DFT results

With r²SCAN ΔSCF, we obtain for an In atom (with a share of the trapped electrons; neighbours O at 2.13, 2.18, 2.36, 2.38 and 2.58 Å; nearest metal In at 2.84 Å; 1.78 Å from the defect) at an O vacancy holding one H (charge -1; as H on metal; the missing O was bonded to 2 In and 1 Ga; nearest metals In at 1.8 Å, In at 1.8 Å, Ga at 2.1 Å, In at 3.1 Å and Ga at 3.2 Å) in amorphous phase of In-Ga-Zn-O with 4:2:3 cation stoichiometry (remark: not checked against measurements; a learned potential made the glass; it may ionize in a larger cell; metals trap two of the electrons, and in HSE06 such forms are almost never as stable as charge +1; without the cell's charged background, about 0.2 eV higher per unit of positive charge) an EB(In 3d) − ⟨EB(In 3d, defect-free film)⟩ of -0.43 eV.
Calculations on an In atom (neighbours O at 2.08, 2.09, 2.10, 2.14 and 2.28 Å; nearest metal Zn at 3.05 Å) in amorphous InZnO_x (In/Zn = 1/2) (quenched, defect-free, sample ID 6) with r²SCAN ΔSCF (remark: not checked against measurements; a learned potential made the glass) yield an EB(In 3d) − ⟨EB(In 3d, defect-free film)⟩ of 0.07 eV.
With HSE06 ΔSCF on r²SCAN geometries, we obtain for an In atom (neighbours O at 2.07, 2.07, 2.08, 2.09 and 2.18 Å; nearest metal Zn at 3.22 Å; 2.63 Å from the defect) at interstitial H (charge +1; as a hydroxyl; nearest metals Zn at 2.4 Å, In at 2.6 Å, In at 2.7 Å, In at 2.7 Å and Zn at 3.0 Å) in amorphous InZnO_x (In/Zn = 2/1) (remark: not checked against measurements; a learned potential made the glass; includes a lasting rearrangement of the glass; without the cell's charged background, about 0.2 eV higher per unit of positive charge) an EB(In 3d) − ⟨EB(In 3d, defect-free film)⟩ of -0.10 eV.
With r²SCAN ΔSCF, we obtain for an In atom (neighbours O at 2.03, 2.05, 2.11 and 2.12 Å; nearest metal Zn at 3.15 Å; 2.53 Å from the defect) at interstitial H (charge +1; as a hydroxyl; nearest metals In at 2.5 Å, In at 2.7 Å, In at 2.8 Å, Zn at 2.9 Å and Zn at 3.1 Å) in amorphous In-Ga-Zn oxide (In:Ga:Zn = 2:1:3) (remark: not checked against measurements; a learned potential made the glass; without the cell's charged background, about 0.2 eV higher per unit of positive charge) an EB(In 3d) − ⟨EB(In 3d, defect-free film)⟩ of 0.59 eV.
Calculations on an In atom (neighbours O at 2.14, 2.14, 2.16, 2.18 and 2.34 Å; H at 2.04 Å; nearest metal In at 3.14 Å; 2.04 Å from the defect) at an O vacancy holding one H (charge +1; as H on metal; the missing O was bonded to 4 In; nearest metals In at 2.2 Å, In at 2.3 Å, In at 2.3 Å, In at 2.6 Å and In at 3.9 Å) in In₂O₃ with an amorphous structure with LAK ΔSCF on r²SCAN geometries (remark: not checked against measurements; a learned potential made the glass; without the cell's charged background, about 0.2 eV higher per unit of positive charge) yield an EB(In 3d) − ⟨EB(In 3d, defect-free film)⟩ of 0.13 eV.
Calculations on an In atom (with a share of the trapped electrons; neighbours O at 2.11, 2.12 and 2.12 Å; nearest metal In at 2.80 Å; 1.77 Å from the defect) at an O vacancy with one H 3.6 Å away (charge -1; as H on metal; the missing O was bonded to 2 In and 2 Zn; the metals nearest to the vacant site are In at 1.8 Å, In at 2.1 Å, Zn at 2.3 Å, Zn at 2.4 Å and In at 3.5 Å) in amorphous phase of In-Ga-Zn-O with 1:1:4 cation stoichiometry with LAK ΔSCF on r²SCAN geometries (remark: not checked against measurements; a learned potential made the glass; it may ionize in a larger cell; metals trap two of the electrons, and in HSE06 such forms are almost never as stable as charge +1; without the cell's charged background, about 0.2 eV higher per unit of positive charge) yield an EB(In 3d) − ⟨EB(In 3d, defect-free film)⟩ of -0.92 eV.
Calculations on an In atom (neighbours O at 2.14, 2.16, 2.19, 2.24, 2.29 and 2.56 Å; nearest metal Ga at 2.91 Å) in amorphous phase of In-Ga-Zn-O with 2:3:1 cation stoichiometry (quenched, defect-free, sample ID 5) with r²SCAN ΔSCF (remark: not checked against measurements; a learned potential made the glass) yield an EB(In 3d) − ⟨EB(In 3d, defect-free film)⟩ of 0.09 eV.
Calculations on an In atom (neighbours O at 2.08, 2.10, 2.14, 2.17 and 2.21 Å; nearest metal Zn at 3.16 Å; 2.41 Å from the defect) at an O vacancy (charge +2; the missing O was bonded to 2 In and 1 Ga; nearest metals Ga at 2.2 Å, In at 2.3 Å, In at 2.4 Å, Zn at 3.0 Å and In at 3.0 Å) in amorphous phase of In-Ga-Zn-O with 4:1:1 cation stoichiometry with r²SCAN ΔSCF (remark: not checked against measurements; a learned potential made the glass; includes a lasting rearrangement of the glass; without the cell's charged background, about 0.2 eV higher per unit of positive charge) yield an EB(In 3d) − ⟨EB(In 3d, defect-free film)⟩ of 0.30 eV.
Calculations on In at a substitutional site neighboring interstitial H in Ge (at the measured lattice, charge 0, atom: In with 1 H at 1.88 Å and 3 Ge at 2.52 to 2.55 Å, part of the defect) with r²SCAN ΔSCF (remark: such values missed their lab check, which had only other elements; one k-point can split like atoms by about 0.3 eV) yield an In 3d core-level shift with respect to In_Ge in the -1 charge state of 0.75 eV, an initial-state term of ΔEB(In 3d) (reference: In on the Ge site, defect charge -1) of 0.67 eV and a final-state component of the In 3d CLS (vs. In_Ge with q = -1) of 0.08 eV.
With LAK ΔSCF on r²SCAN geometries, we obtain for an In atom (with a share of the trapped electrons; neighbours O at 2.18, 2.19, 2.22 and 2.41 Å; nearest metal Zn at 2.59 Å; 2.67 Å from the defect) at interstitial H (charge -1; as a hydroxyl; nearest metals Zn at 2.4 Å, Zn at 2.4 Å, Ga at 2.6 Å, In at 2.7 Å and Ga at 3.0 Å) in amorphous In-Ga-Zn oxide (In:Ga:Zn = 1:3:6) (remark: not checked against measurements; a learned potential made the glass; metals trap two of the electrons, and in HSE06 such forms are almost never as stable as charge +1; includes a lasting rearrangement of the glass; without the cell's charged background, about 0.2 eV higher per unit of positive charge) an EB(In 3d) − ⟨EB(In 3d, defect-free film)⟩ of -0.36 eV.
With r²SCAN ΔSCF, we obtain for an In atom (neighbours O at 2.08, 2.10, 2.12, 2.18 and 2.23 Å; nearest metal Ga at 2.98 Å; 2.53 Å from the defect) at an O vacancy (charge +2; the missing O was bonded to 1 In, 1 Ga and 2 Zn; nearest metals Zn at 1.9 Å, Ga at 2.0 Å, Zn at 2.4 Å, In at 2.5 Å and Ga at 3.2 Å) in InGaZnO₄ with an amorphous structure (remark: not checked against measurements; a learned potential made the glass; without the cell's charged background, about 0.2 eV higher per unit of positive charge) an EB(In 3d) − ⟨EB(In 3d, defect-free film)⟩ of 0.11 eV.
Calculations on an In atom (neighbours O at 2.09, 2.17, 2.18, 2.22 and 2.23 Å; H at 1.94 Å; nearest metal Ga at 3.09 Å; 1.94 Å from the defect) at an O vacancy holding two H (charge +2; as one H on metal and a hydroxyl; the missing O was bonded to 4 In; nearest metals In at 2.1 Å, In at 2.2 Å, In at 2.5 Å, In at 2.6 Å and Ga at 3.6 Å) in amorphous InGaO_x (In/Ga = 2/1) with LAK ΔSCF on r²SCAN geometries (remark: not checked against measurements; a learned potential made the glass; without the cell's charged background, about 0.2 eV higher per unit of positive charge) yield an EB(In 3d) − ⟨EB(In 3d, defect-free film)⟩ of -0.10 eV.
With LAK ΔSCF on r²SCAN geometries, we obtain for a metal with a share of the trapped electrons at an O vacancy holding one H (charge -1; with two electrons trapped on metals) in amorphous phase of In-Ga-Zn-O with 2:1:2 cation stoichiometry (remark: not checked against measurements; a learned potential made the glass; without the cell's charged background, about 0.2 eV higher per unit of positive charge; most sites may ionize in a larger cell; some sites aren't minima in HSE06; some sites include a lasting rearrangement of the glass; most sites are probably less stable than at charge +1) an In 3d XPS binding-energy shift from the element's average in the defect-free film (mean over the 6 sites 3-fold coordinated by O) of -0.36 eV, an In 3d XPS binding-energy shift from the element's average in the defect-free film (mean over the 13 sites 4-fold coordinated by O) of -0.29 eV, a ΔBE(In 3d) vs. the defect-free film's In mean, avg. of the 3 sites bonded to 4 O + 1 H of -0.11 eV and an In 3d XPS binding-energy shift from the element's average in the defect-free film (mean over the 5 sites 5-fold coordinated by O) of -0.48 eV.
Calculations on an In atom (neighbours O at 2.04, 2.15, 2.18 and 2.18 Å; H at 1.80 Å; nearest metal Zn at 2.85 Å; 1.8 Å from the defect) at interstitial H (charge -1; as H on metal; nearest metals In at 1.8 Å, Ga at 2.2 Å, Ga at 2.5 Å, Ga at 2.7 Å and In at 2.8 Å) in amorphous In-Ga-Zn oxide (In:Ga:Zn = 1:4:1) with r²SCAN ΔSCF (remark: not checked against measurements; a learned potential made the glass; usually not the lowest form at this charge; includes a lasting rearrangement of the glass; without the cell's charged background, about 0.2 eV higher per unit of positive charge) yield an EB(In 3d) − ⟨EB(In 3d, defect-free film)⟩ of -0.51 eV.
With PBEsol ΔSCF on HSE06 geometries, we obtain for an In atom (bonded to 5 O at 2.06 to 2.27 Å and 1 F at 2.37 Å; bonded to the added F; 2.6 Å into the amorphous InGaZnO4 from the interface) at an O vacancy with added F (charge +1; 1.9 Å into the amorphous InGaZnO4 from the interface) in a stack of simulation model 2 of a non-crystalline SiO₂ layer over non-crystalline InGaZnO₄ (remark: atoms' shifts narrowly missed their lab check; one small model of the interface) an In 3d core-level shift relative to the same atom in the defect-free structure of 0.25 eV, a contribution of initial-state effects to the indium 3d XPS shift compared with the same atom without the defect of 0.24 eV and an In 3d chemical shift due to final-state effects, relative to the same atom in the defect-free system of 0.01 eV.
Calculations on an In atom (neighbours O at 2.09, 2.26, 2.27, 2.29, 2.31 and 2.34 Å; nearest metal Ga at 3.08 Å; 3.84 Å from the defect) at an O vacancy (charge +2; the missing O was bonded to 2 In and 1 Ga; nearest metals Ga at 1.8 Å, In at 2.0 Å, In at 2.5 Å, In at 3.4 Å and Zn at 3.5 Å) in amorphous In-Ga-Zn oxide (In:Ga:Zn = 3:1:1) with LAK ΔSCF on r²SCAN geometries (remark: not checked against measurements; a learned potential made the glass; includes a lasting rearrangement of the glass; without the cell's charged background, about 0.2 eV higher per unit of positive charge) yield an EB(In 3d) − ⟨EB(In 3d, defect-free film)⟩ of 0.91 eV.
Calculations on an In atom (neighbours O at 2.12, 2.13, 2.13, 2.17 and 2.18 Å; nearest metal Zn at 2.99 Å; 2.37 Å from the defect) at an O vacancy (charge +2; the missing O was bonded to 2 In and 1 Ga; nearest metals Ga at 2.1 Å, In at 2.4 Å, In at 2.4 Å, In at 3.5 Å and Ga at 3.7 Å) in amorphous phase of In-Ga-Zn-O with 3:2:1 cation stoichiometry with HSE06 ΔSCF on r²SCAN geometries (remark: not checked against measurements; a learned potential made the glass; without the cell's charged background, about 0.2 eV higher per unit of positive charge) yield an EB(In 3d) − ⟨EB(In 3d, defect-free film)⟩ of 0.18 eV.
With r²SCAN ΔSCF, we obtain for an In atom (with a share of the trapped electrons; neighbours O at 2.14, 2.23, 2.25 and 2.30 Å; nearest metal Ga at 2.77 Å; 2.23 Å from the defect) at an O vacancy holding one H (charge -1; as H on metal; the missing O was bonded to 3 Ga; nearest metals Ga at 1.6 Å, In at 2.2 Å, Ga at 2.3 Å, Ga at 2.9 Å and Ga at 3.4 Å) in amorphous InGaO_x (In/Ga = 1/2) (remark: not checked against measurements; a learned potential made the glass; metals trap two of the electrons, and in HSE06 such forms are almost never as stable as charge +1; without the cell's charged background, about 0.2 eV higher per unit of positive charge) an EB(In 3d) − ⟨EB(In 3d, defect-free film)⟩ of -0.50 eV.
Calculations on an In atom (with a share of the trapped electrons; neighbours O at 2.28, 2.30, 2.30 and 2.45 Å; nearest metal Zn at 3.21 Å; 1.8 Å from the defect) at an O vacancy with one H 2.1 Å away (charge -1; as H on metal; the missing O was bonded to 3 In; the metals nearest to the vacant site are In at 1.8 Å, In at 2.1 Å, In at 2.5 Å, In at 3.7 Å and In at 3.7 Å) in amorphous In-Ga-Zn oxide (In:Ga:Zn = 3:1:2) with r²SCAN ΔSCF (remark: not checked against measurements; a learned potential made the glass; the structure isn't a minimum in HSE06; it may ionize in a larger cell; metals trap two of the electrons, and in HSE06 such forms are almost never as stable as charge +1; without the cell's charged background, about 0.2 eV higher per unit of positive charge) yield an EB(In 3d) − ⟨EB(In 3d, defect-free film)⟩ of -0.79 eV.
With r²SCAN ΔSCF, we obtain for an In atom (neighbours O at 2.03, 2.08, 2.22 and 2.22 Å; H at 1.82 Å; nearest metal Ga at 2.92 Å; 1.82 Å from the defect) at an O vacancy holding one H (charge +1; as H on metal; the missing O was bonded to 3 In and 1 Ga; nearest metals In at 2.0 Å, In at 2.1 Å, Ga at 2.4 Å, In at 2.6 Å and In at 3.8 Å) in amorphous InGaO_x (In/Ga = 1/1) (remark: not checked against measurements; a learned potential made the glass; without the cell's charged background, about 0.2 eV higher per unit of positive charge) an EB(In 3d) − ⟨EB(In 3d, defect-free film)⟩ of 0.30 eV.
Calculations on an In atom (with a share of the trapped electrons; neighbours O at 2.11, 2.14, 2.19 and 2.27 Å; nearest metal In at 2.87 Å; 4.05 Å from the defect) at interstitial H (charge -1; as a hydroxyl; nearest metals Zn at 2.5 Å, Zn at 2.6 Å, In at 2.7 Å, In at 2.7 Å and In at 2.8 Å) in amorphous InZnO_x (In/Zn = 5/1) with HSE06 ΔSCF on r²SCAN geometries (remark: not checked against measurements; a learned potential made the glass; it may ionize in a larger cell; metals trap two of the electrons, and in HSE06 such forms are almost never as stable as charge +1; without the cell's charged background, about 0.2 eV higher per unit of positive charge) yield an EB(In 3d) − ⟨EB(In 3d, defect-free film)⟩ of -0.57 eV.
With HSE06 ΔSCF, we obtain for an In atom (bonded to 6 O at 2.15 to 2.41 Å; bonded to the added O; 0.6 Å into the amorphous InGaZn4O7 from the interface) at interstitial O (charge 0; 2.5 Å into the amorphous InGaZn4O7 from the interface) in a stack of a-Al₂O₃ on a-InGaZn₄O₇ (remark: atoms' shifts narrowly missed their lab check; one small model of the interface; includes a wider rearrangement of the stack; atoms move off their sites) an In 3d XPS peak shift toward higher binding energy from the average position inside the amorphous InGaZn₄O₇ before the defect is introduced of 0.32 eV.
Calculations on an In atom (with a share of the trapped electrons; neighbours O at 2.13, 2.17, 2.31 and 2.51 Å; nearest metal In at 2.84 Å; 1.59 Å from the defect) at an O vacancy holding one H (charge -1; as H on metal; the missing O was bonded to 2 In and 2 Zn; nearest metals In at 1.6 Å, In at 2.0 Å, Zn at 2.1 Å, Zn at 3.2 Å and Zn at 3.5 Å) in amorphous phase of In-Ga-Zn-O with 5:1:3 cation stoichiometry with HSE06 ΔSCF on r²SCAN geometries (remark: not checked against measurements; a learned potential made the glass; metals trap two of the electrons, and in HSE06 such forms are almost never as stable as charge +1; without the cell's charged background, about 0.2 eV higher per unit of positive charge) yield an EB(In 3d) − ⟨EB(In 3d, defect-free film)⟩ of 0.01 eV.
Calculations on the nearest metal to an H on metal at an O vacancy holding two H (charge 0) in amorphous phase of In-Ga-Zn-O with 1:1:2 cation stoichiometry with r²SCAN ΔSCF (remark: not checked against measurements; a learned potential made the glass; some sites include a lasting rearrangement of the glass) yield an In 3d BE shift vs. the defect-free film's In mean (average of 7 In sites) of 0.23 eV, an In 3d CLS (min. of 7 In sites, site BE minus average In BE in the defect-free film) of 0.12 eV, an In 3d core-level shift (CLS) from the mean In 3d BE of the defect-free film, maximum across the 7 sites that are In of 0.59 eV, a site-to-site variation (1σ) in the In 3d core-level shift across the 7 sites where the atom in question is In of 0.17 eV, a Zn 2p BE shift vs. the defect-free film's Zn mean (average of 7 Zn sites) of 0.09 eV and a Zn 2p CLS (min. of 7 Zn sites, site BE minus average Zn BE in the defect-free film) of -0.56 eV.